{"compound": "tetragonal gadolinium copper oxide (Gd4Cu2O)", "space_group": "I4/mmm", "method": "r²SCAN", "ħω_p [eV]": 2.42, "root mean square (RMS) electron velocity on the Fermi surface [×10⁵ m/s]": 2.29, "product of electrical resistivity ρ and carrier mean free path λ [×10⁻¹⁶ Ω m²]": 22.9, "minimum plasma frequency [eV]": 1.89, "maximum Drude plasma frequency [eV]": 2.64, "best-axis ρλ [×10⁻¹⁶ Ω m²]": 20.5}
{"compound": "orthorhombic Y3RuIn2 intermetallic", "space_group": "Cmmm", "method": "r²SCAN", "ħω_p [eV]": 2.88, "root mean square (RMS) electron velocity on the Fermi surface [×10⁵ m/s]": 4.24, "product of electrical resistivity ρ and carrier mean free path λ [×10⁻¹⁶ Ω m²]": 26.7, "minimum plasma frequency [eV]": 2.68, "maximum Drude plasma frequency [eV]": 3.20, "best-axis ρλ [×10⁻¹⁶ Ω m²]": 21.3}
{"compound": "tetragonal vanadium nickel germanide (V2NiGe)", "space_group": "P4/mmm", "method": "r²SCAN", "ħω_p [eV]": 3.96, "root mean square (RMS) electron velocity on the Fermi surface [×10⁵ m/s]": 4.20, "product of electrical resistivity ρ and carrier mean free path λ [×10⁻¹⁶ Ω m²]": 13.9, "minimum plasma frequency [eV]": 2.73, "maximum Drude plasma frequency [eV]": 4.46, "best-axis ρλ [×10⁻¹⁶ Ω m²]": 10.8}
{"compound": "tetragonal Zr3Mn2Fe intermetallic", "space_group": "P4/mmm", "method": "r²SCAN", "ħω_p [eV]": 4.78, "root mean square (RMS) electron velocity on the Fermi surface [×10⁵ m/s]": 4.09, "product of electrical resistivity ρ and carrier mean free path λ [×10⁻¹⁶ Ω m²]": 9.47, "minimum plasma frequency [eV]": 3.77, "maximum Drude plasma frequency [eV]": 5.21, "best-axis ρλ [×10⁻¹⁶ Ω m²]": 8.03}
{"compound": "tetragonal samarium cobalt silicide (SmCo9Si4)", "space_group": "I4/mcm", "method": "r²SCAN", "ħω_p [eV]": 2.33, "root mean square (RMS) electron velocity on the Fermi surface [×10⁵ m/s]": 2.80, "product of electrical resistivity ρ and carrier mean free path λ [×10⁻¹⁶ Ω m²]": 29.0, "minimum plasma frequency [eV]": 2.25, "maximum Drude plasma frequency [eV]": 2.48, "best-axis ρλ [×10⁻¹⁶ Ω m²]": 25.9}
{"compound": "orthorhombic YPd intermetallic", "space_group": "Pnma", "method": "r²SCAN", "ħω_p [eV]": 3.78, "root mean square (RMS) electron velocity on the Fermi surface [×10⁵ m/s]": 4.26, "product of electrical resistivity ρ and carrier mean free path λ [×10⁻¹⁶ Ω m²]": 15.6, "minimum plasma frequency [eV]": 3.13, "maximum Drude plasma frequency [eV]": 4.29, "best-axis ρλ [×10⁻¹⁶ Ω m²]": 12.4}
{"compound": "orthorhombic Pd3In intermetallic", "space_group": "Pmmn", "method": "r²SCAN", "ħω_p [eV]": 5.42, "root mean square (RMS) electron velocity on the Fermi surface [×10⁵ m/s]": 7.23, "product of electrical resistivity ρ and carrier mean free path λ [×10⁻¹⁶ Ω m²]": 12.6, "minimum plasma frequency [eV]": 5.31, "maximum Drude plasma frequency [eV]": 5.52, "best-axis ρλ [×10⁻¹⁶ Ω m²]": 12.2}
{"compound": "cubic YMgPdIn intermetallic", "space_group": "F-43m", "method": "r²SCAN", "ħω_p [eV]": 5.45, "root mean square (RMS) electron velocity on the Fermi surface [×10⁵ m/s]": 6.82, "product of electrical resistivity ρ and carrier mean free path λ [×10⁻¹⁶ Ω m²]": 12.4}